Simulation summary

When ordered Al1.5Ga0.5O3 [Cm] is calculated with SevenNet-0 (machine-learned potential), the V/N is 10 A^3/atom.